## Te<sub>2</sub>MoO<sub>9</sub> (Cmmm)
SCAN results
calculated band gap: 0.33 eV

## GeSi7 (Cmm2), at 1.5 GPa
PET-OMAD-S (machine-learned potential) results
lowest optical phonon at the zone centre (negative if imaginary): 91.59 cm⁻¹

## MgSiN<sub>2</sub> (R-3m)
PET-MAD-S 1.6 (machine-learned potential) results
volume: 8.4 Å³/atom

## SnTiPb<sub>2</sub>O<sub>6</sub> (I4/m)
MACE-MPA-0 (machine-learned potential) results
lowest optical phonon at the zone centre (negative if imaginary): -67.67 cm⁻¹